Computed values

KTaSe3 [Pnma] / DFT-r2SCAN / electronic part of the relative permittivity at the r²SCAN level 9.43